Calculated properties

* polar orthorhombic (Pca21) ZrO2 with Ta on 3.12% of the cation sites and N on 1.56% of the anion sites, σ = 0, Zr31TaO63N SQS (one configuration), monodomain, direction 1 = longest axis, direction 3 = +P defined from the fluorite structure: HSE (remark: not checked against measurements) piezoelectric stress coefficient e33 -1.41 C/m2, piezoelectric stress coefficient e31 -2.19 C/m2, piezoelectric stress coefficient e32 -1.87 C/m2, piezoelectric stress coefficient e15 -0.36 C/m2, piezoelectric stress coefficient e24 0.67 C/m2
* wurtzite GaN with Sc on 33.3% of the cation sites, (0001) film at -1% biaxial strain, one quasi-random Ga32Sc16N48 cell, single domain: GGA-PBEsol (remark: not checked against measurements) piezoelectric stress coefficient e33 1.36 C/m2, piezoelectric stress coefficient e31 -0.58 C/m2, piezoelectric stress coefficient e15 -0.31 C/m2, effective piezoelectric stress coefficient e31,f of a clamped film -1.27 C/m2
* Ce-doped polar orthorhombic Hf0.25Zr0.75O2 (Pca2₁) with Ce on 6.25% of cation sites, σ = 0, Zr23Hf7Ce2O64 SQS (one configuration), monodomain, direction 1 = longest axis, direction 3 = +P defined from the fluorite structure: GGA-PBEsol (remark: not checked against measurements) piezoelectric stress coefficient e33 -1.59 C/m2, piezoelectric stress coefficient e31 -1.50 C/m2, piezoelectric stress coefficient e32 -1.70 C/m2, piezoelectric stress coefficient e15 -0.21 C/m2, piezoelectric stress coefficient e24 0.74 C/m2
* vacancy-compensated In-doped Pca2₁ ZrO2, In on 6.25% of cation sites and vacancies on 1.56% of O sites, σ = 0, Zr30In2O63 SQS (one configuration), monodomain, direction 1 = longest axis, direction 3 = +P defined from the fluorite structure: HSE (remark: not checked against measurements) piezoelectric stress coefficient e33 -1.15 C/m2, piezoelectric stress coefficient e31 -1.77 C/m2, piezoelectric stress coefficient e32 -1.52 C/m2, piezoelectric stress coefficient e15 -0.22 C/m2, piezoelectric stress coefficient e24 0.62 C/m2
* polar orthorhombic (Pca21) Hf0.5Zr0.5O2 with Gd on 12.5% of the cation sites and compensating vacancies on 3.12% of the O sites, (111) film at +2% biaxial strain, one quasi-random Hf14Zr14Gd4O62 cell, single domain, axis 1 the long one and 3 along the polarization as counted from fluorite: r2SCAN+rVV10 (remark: not checked against measurements; the polar phase is strongly distorted; functionals disagree widely) piezoelectric stress coefficient e33 -0.45 C/m2
* vacancy-compensated Gd-doped Pca2₁ ZrO2, Gd on 6.25% of cation sites and vacancies on 1.56% of O sites, (001) thin film under 0% epitaxial strain, equal biaxial, one Zr30Gd2O63 SQS supercell, single-domain, Cartesian 1 along the longest lattice vector of the polar cell, 3 along +P with fluorite as the zero of polarization: r2SCAN+rVV10 (remark: not checked against measurements) piezoelectric stress coefficient e33 -1.24 C/m2, piezoelectric stress coefficient e31 -0.74 C/m2, piezoelectric stress coefficient e32 -1.64 C/m2, piezoelectric stress coefficient e15 -0.04 C/m2, piezoelectric stress coefficient e24 0.85 C/m2
* wurtzite GaN with 16.7% Sc on the cation sublattice, (0001) layer biaxially strained by -2%, one quasi-random Ga40Sc8N48 structure, one polar domain: LDA (remark: not checked against measurements) piezoelectric stress coefficient e33 0.79 C/m2, piezoelectric stress coefficient e31 -0.64 C/m2, piezoelectric stress coefficient e15 -0.42 C/m2, effective piezoelectric stress coefficient e31,f of a clamped film -0.92 C/m2
* wurtzite Al0.83Sc0.17N with 4.17% Lu on the cation sublattice, σ = 0, monodomain, single SQS configuration, Al38Sc8Lu2N48: LDA (remark: not checked against measurements) piezoelectric stress coefficient e33 2.17 C/m2, piezoelectric stress coefficient e31 -0.74 C/m2, piezoelectric stress coefficient e15 -0.33 C/m2, effective piezoelectric stress coefficient e31,f of a clamped film -1.87 C/m2
* boron-doped wurtzite AlN (25% of cation sites) with dopants filling consecutive basal planes in turn, Al36B12N48 supercell, zero stress, monodomain: LDA (remark: not checked against measurements) piezoelectric stress coefficient e33 1.49 C/m2, piezoelectric stress coefficient e31 -0.48 C/m2, piezoelectric stress coefficient e15 -0.42 C/m2, effective piezoelectric stress coefficient e31,f of a clamped film -0.92 C/m2
* (Zn, Ti)-codoped w-AlN with Zn on 12.5% and Ti on 12.5% of cation sites, σ = 0, monodomain, single SQS configuration, Al36Zn6Ti6N48: r²SCAN (remark: not checked against measurements) piezoelectric stress coefficient e33 1.67 C/m2, piezoelectric stress coefficient e31 -0.57 C/m2, piezoelectric stress coefficient e15 -0.23 C/m2, effective piezoelectric stress coefficient e31,f of a clamped film -1.21 C/m2
* vacancy-compensated Dy-doped Pca2₁ HfO2, Dy on 18.8% of cation sites and vacancies on 4.69% of O sites, σ = 0, Hf26Dy6O61 SQS (one configuration), monodomain, direction 1 = longest axis, direction 3 = +P defined from the fluorite structure: HSE (remark: not checked against measurements; the polar phase is strongly distorted) piezoelectric stress coefficient e33 -0.19 C/m2, piezoelectric stress coefficient e31 0.08 C/m2, piezoelectric stress coefficient e32 -0.18 C/m2, piezoelectric stress coefficient e15 0.20 C/m2, piezoelectric stress coefficient e24 0.58 C/m2
* (Ca, Zr)-codoped w-AlN with Ca on 8.33% and Zr on 8.33% of cation sites, (0001) layer biaxially strained by +2%, one quasi-random Al40Ca4Zr4N48 structure, one polar domain: r²SCAN (remark: not checked against measurements) piezoelectric stress coefficient e33 2.16 C/m2, piezoelectric stress coefficient e31 -0.51 C/m2, piezoelectric stress coefficient e15 -0.20 C/m2, effective piezoelectric stress coefficient e31,f of a clamped film -1.48 C/m2
* Ti-doped polar orthorhombic Hf0.5Zr0.5O2 (Pca2₁) with Ti on 12.5% of cation sites, (111) thin film under 0% epitaxial strain, equal biaxial, one Hf14Zr14Ti4O64 SQS supercell, single-domain, Cartesian 1 along the longest lattice vector of the polar cell, 3 along +P with fluorite as the zero of polarization: r2SCAN+rVV10 (remark: not checked against measurements) piezoelectric stress coefficient e33 -2.26 C/m2, piezoelectric stress coefficient e31 -3.51 C/m2, piezoelectric stress coefficient e32 -2.58 C/m2, piezoelectric stress coefficient e15 -0.54 C/m2, piezoelectric stress coefficient e24 0.68 C/m2
* wurtzite Al0.75Sc0.25N with 8.33% Y on the cation sublattice, (0001) layer biaxially strained by +1%, one quasi-random Al32Sc12Y4N48 structure, one polar domain: r2SCAN+rVV10 (remark: not checked against measurements) piezoelectric stress coefficient e33 2.64 C/m2, piezoelectric stress coefficient e31 -0.72 C/m2, piezoelectric stress coefficient e15 -0.24 C/m2, effective piezoelectric stress coefficient e31,f of a clamped film -2.34 C/m2
* vacancy-compensated La-doped Pca2₁ HfO2, La on 6.25% of cation sites and vacancies on 1.56% of O sites, (001) thin film under +3% epitaxial strain, equal biaxial, one Hf30La2O63 SQS supercell, single-domain, Cartesian 1 along the longest lattice vector of the polar cell, 3 along +P with fluorite as the zero of polarization: GGA-PBEsol (remark: not checked against measurements) piezoelectric stress coefficient e33 -2.98 C/m2, piezoelectric stress coefficient e31 -5.36 C/m2, piezoelectric stress coefficient e32 -2.86 C/m2, piezoelectric stress coefficient e15 -1.02 C/m2, piezoelectric stress coefficient e24 0.11 C/m2
* Sn-doped polar orthorhombic Hf0.5Zr0.5O2 (Pca2₁) with Sn on 6.25% of cation sites, (001) thin film under +2% epitaxial strain, equal biaxial, one Hf15Zr15Sn2O64 SQS supercell, single-domain, Cartesian 1 along the longest lattice vector of the polar cell, 3 along +P with fluorite as the zero of polarization: r²SCAN (remark: not checked against measurements) piezoelectric stress coefficient e33 -2.41 C/m2, piezoelectric stress coefficient e31 -4.12 C/m2, piezoelectric stress coefficient e32 -2.26 C/m2, piezoelectric stress coefficient e15 -0.74 C/m2, piezoelectric stress coefficient e24 0.38 C/m2
* (Li, Ta)-codoped w-GaN with Li on 8.33% and Ta on 8.33% of cation sites, σ = 0, monodomain, single SQS configuration, Ga40Li4Ta4N48: r2SCAN+rVV10 (remark: not checked against measurements) piezoelectric stress coefficient e33 0.87 C/m2, piezoelectric stress coefficient e31 -0.46 C/m2, piezoelectric stress coefficient e15 -0.23 C/m2, effective piezoelectric stress coefficient e31,f of a clamped film -0.74 C/m2
* wurtzite BeO with 16.7% Mg on the cation sublattice, σ = 0, monodomain, single SQS configuration, Be40Mg8O48: LDA (remark: not checked against measurements) piezoelectric stress coefficient e33 1.15 C/m2, piezoelectric stress coefficient e31 -0.49 C/m2, piezoelectric stress coefficient e15 -0.22 C/m2, effective piezoelectric stress coefficient e31,f of a clamped film -0.87 C/m2
* wurtzite Al0.75Sc0.25N with 16.7% Y on the cation sublattice, (0001) layer biaxially strained by -3%, one quasi-random Al28Sc12Y8N48 structure, one polar domain: LDA (remark: not checked against measurements) piezoelectric stress coefficient e33 1.95 C/m2, piezoelectric stress coefficient e31 -0.81 C/m2, piezoelectric stress coefficient e15 -0.59 C/m2, effective piezoelectric stress coefficient e31,f of a clamped film -1.96 C/m2
* wurtzite GaN with 25% Yb on the cation sublattice, σ = 0, monodomain, single SQS configuration, Ga36Yb12N48: r²SCAN (remark: not checked against measurements) piezoelectric stress coefficient e33 1.52 C/m2, piezoelectric stress coefficient e31 -0.56 C/m2, piezoelectric stress coefficient e15 -0.28 C/m2, effective piezoelectric stress coefficient e31,f of a clamped film -1.25 C/m2
* vacancy-compensated Nd-doped Pca2₁ HfO2, Nd on 6.25% of cation sites and vacancies on 1.56% of O sites, (111) thin film under 0% epitaxial strain, equal biaxial, one Hf30Nd2O63 SQS supercell, single-domain, Cartesian 1 along the longest lattice vector of the polar cell, 3 along +P with fluorite as the zero of polarization: GGA-PBEsol (remark: not checked against measurements) piezoelectric stress coefficient e33 -1.36 C/m2, piezoelectric stress coefficient e31 -1.46 C/m2, piezoelectric stress coefficient e32 -1.42 C/m2, piezoelectric stress coefficient e15 -0.23 C/m2, piezoelectric stress coefficient e24 0.65 C/m2
* (Zn, Sn)-codoped w-GaN with Zn on 4.17% and Sn on 4.17% of cation sites, σ = 0, monodomain, single SQS configuration, Ga44Zn2Sn2N48: HSE (remark: not checked against measurements) piezoelectric stress coefficient e33 0.81 C/m2, piezoelectric stress coefficient e31 -0.43 C/m2, piezoelectric stress coefficient e15 -0.30 C/m2, effective piezoelectric stress coefficient e31,f of a clamped film -0.63 C/m2
* (Zn, Nb)-codoped w-GaN with Zn on 4.17% and Nb on 2.08% of cation sites, σ = 0, monodomain, single SQS configuration, Ga45Zn2NbN48: r2SCAN+rVV10 (remark: not checked against measurements) piezoelectric stress coefficient e33 0.82 C/m2, piezoelectric stress coefficient e31 -0.43 C/m2, piezoelectric stress coefficient e15 -0.30 C/m2, effective piezoelectric stress coefficient e31,f of a clamped film -0.65 C/m2
* polar orthorhombic (Pca21) Hf0.5Zr0.5O2 with Mg on 3.12% of the cation sites and compensating vacancies on 1.56% of the O sites, (001) film at 0% biaxial strain, one quasi-random Zr16Hf15MgO63 cell, single domain, axis 1 the long one and 3 along the polarization as counted from fluorite: LDA (remark: not checked against measurements) piezoelectric stress coefficient e33 -1.44 C/m2, piezoelectric stress coefficient e31 -0.99 C/m2, piezoelectric stress coefficient e32 -1.46 C/m2, piezoelectric stress coefficient e15 -0.15 C/m2, piezoelectric stress coefficient e24 0.74 C/m2